| compound | space group | method | result |
|---|---|---|---|
| BaAg2GeTeSe3 | P1 | r2SCAN+rVV10 | effective mass m_n* for electrons 18° away from [110] 0.37 m0; effective mass m_n* for electrons 26° away from [101] 0.48 m0; effective mass m_n* for electrons 10° away from [11̄1̄] 0.61 m0 |
| Bi₂Rh₂La | No. 11 | r2SCAN | V/N 24 Å^3/atom |
| Cu₃Mn | No. 221 | r2SCAN | bulk modulus B 136 GPa |
| Bi₂PbCaO₆ | No. 146 | r2SCAN | formation energy per atom -1.6 eV/atom |
| Mo₂V₅Ti | No. 139 | r2SCAN | Drude plasma energy ħΩ_p 6.31 eV; root-mean-square Fermi velocity 4.38 ×10⁵ m/s; figure of merit ρ_0λ 6.19 ×10⁻¹⁶ Ω m²; ħω_p,min 6.27 eV; plasma frequency along the direction where it is highest 6.33 eV; electrical resistivity times electron mean free path (ρ·λ) for transport along the best axis 6.12 ×10⁻¹⁶ Ω m² |
| PtPd₂Rh₂ | No. 63 | HSE06 | theoretical band-gap energy 0.0 eV |
| Sr₁₀As₆O₂₄S | No. 147 | r2SCAN | As 4s orbital occupancy per atom 0.5; occupied As 4s band centre relative to the VBM -8.70 eV; As 4p orbital occupancy per atom 1.2; occupied As 4p band centre relative to the VBM -5.28 eV; O 2p orbital occupancy per atom 5.1; occupied O 2p band centre relative to the VBM -2.99 eV |
| Zr2MnRh | P4/mmm | r2SCAN | net magnetic moment μ 0.5 Bohr magnetons per atom |
| ordered Hf₀.₂Ti₀.₈Se₂ | No. 164 | r2SCAN+rVV10 | density of states at the Fermi level with spin-orbit coupling 0.14 per eV per atom |
| C₃H₁₀NBr | No. 11 | HSE06 | theoretical E_g^dir 6.39 eV; theoretical band gap including spin-orbit coupling 6.27 eV; theoretical lowest direct bandgap including spin-orbit interaction 6.27 eV |
| Ti3NbMo | C2/m | r2SCAN | highest spin moment in any atom-centred sphere 0.43 Bohr magnetons |
| CuC₃N₃H₄Br | No. 2 | r2SCAN+rVV10 | electron band mass 3.30 m0 |
| lutetium niobate | No. 13 | r2SCAN | bulk modulus (K) 160 GPa |
| Au₄Pd₂Mn₃ | No. 2 | r2SCAN | V/N 16 Å^3/atom |
| Al₂Pt₄PdY | No. 139 | r2SCAN | resistivity × MFP, worst axis 24.0 ×10⁻¹⁶ Ω m² |
| BaMg2Ru2O7 | I4/mmm | r2SCAN | Mg quadrupolar coupling constant C_Q (absolute value) 5.64 MHz; highest Mg NQR frequency 1.69 MHz; ruthenium electric field gradient (V_zz) -5.62 ×10²¹ V/m²; η of the EFG at Ru 0.00; Ru quadrupolar coupling constant C_Q (absolute value) 62.5 MHz; highest Ru NQR frequency 18.7 MHz |
| RbBr₆Cl | No. 1 | r2SCAN+rVV10 | splitting of the top two valence bands 0.07 eV |
| NbScLaNaO₆ | No. 12 | r2SCAN | splitting of the top two valence bands 0.07 eV |
| Fe₂HgRbCl₈ | No. 12 | r2SCAN+U+rVV10 | electron effective mass m_n* (density of states) 0.42 m0; effective conduction band density of states (300 K) 6.9e+18 cm⁻³; spacing of the two lowest conduction bands in the spin channel of the CBM 4.31 eV; ΔE from CBM to opposite-spin CBM 0.52 eV; effective mass of a hole (m*_h) 6.3 m0; hole density-of-states effective mass 6.4 m0 |
| Ga₃Ru₃Sc₂ | No. 47 | r2SCAN | formation energy per atom -0.5 eV/atom |
| TaCu₃TeSe₂S | No. 8 | r2SCAN shifted to the HSE06 gap | theoretical onset–gap separation (E_onset − E_gap) 0.66 eV; optical absorption edge at 10 μm⁻¹ (direct transitions only) 3.03 eV; coefficient of direct absorption for 589 nm light 0.00 per μm; limiting efficiency of a 0.5-micrometre-thick solar cell based on the direct absorption spectrum 4.7 % |
| Cs₃SbF₈ | No. 186 | r2SCAN | formation energy per atom -2.8 eV/atom |
| Zn₃Mn₄Y₂C₃ | No. 15 | r2SCAN | average Y Bader charge 1.71 e; average Mn Bader charge 0.77 e; average Zn Bader charge -0.55 e; average C Bader charge -1.61 e |
| Fe₂MnLa₂ | No. 12 | r2SCAN | average La Bader charge 0.99 e; average Mn Bader charge -0.29 e; average Fe Bader charge -0.85 e |